Simulation summary

formula & space group & system & theory & remark & result \\
\hline
orthorhombic Ag$_{3}$In$_{3}$BiSb & #25 & - & r2SCAN meta-GGA & - & calculated E$_{gap}$ 0.00 eV \\
monoclinic CdZn$_{3}$O$_{4}$ & #8 & -2% (100) biaxial strain & PBE+D3 & - & direction-averaged hole mass m$_{h}$ (harmonic mean) 0.246 mₑ \\
Bi2Te3 & - & sheet & r2SCAN meta-GGA & doubtful: it includes the strain energy of another functional's geometry & enthalpy of formation -0.25 eV atom⁻¹ \\
monoclinic Ga$_{4}$Te$_{2}$SeS & #8 & - & DFT (PBEsol) & - & average first-shell bond length around the Ga site 3.233 Å \\
hexagonal Mg$_{2}$WB$_{6}$ & #191 & +1% (0001) biaxial strain & DFT (PBE) & - & near-Fermi-level density of states (DOS, window half-width ≈ 0.2 eV) 0.256 states/eV per atom \\
hexagonal BaSn$_{5}$ & #191 & - & DFT (PBE) & - & atomic volume 32.7 Å³/atom \\
Y2Sc3Al2N7 & Imm2 & - & DFT (PBE) & - & direction-averaged hole mass m$_{h}$ (harmonic mean) 0.387 mₑ \\
B2 AuZn & Pm-3m & - & PBE+D4 & without LO-TO splitting & highest phonon wavenumber at q = 0 (without LO–TO splitting) 158 cm-1 \\